An O atom (bonded to 3 Ga; to 1 In and 2 Ga without the defect; 3.70 Å from the defect) at an O vacancy holding one H (charge -1; as H on metal; the missing O was bonded to 3 In and 1 Ga; nearest metals Ga at 1.5 Å, Zn at 1.9 Å, Ga at 2.2 Å, Zn at 3.2 Å and Ga at 3.3 Å) in amorphous InGaZnO4 was studied in r²SCAN (remark: such values missed their lab check; a learned potential made the glass; metals trap two of the electrons, and in HSE06 such forms are almost never as stable as charge +1), where its quadrupole coupling C_Q of ¹⁷O equals 4.51 MHz and its field-gradient asymmetry η equals 0.34.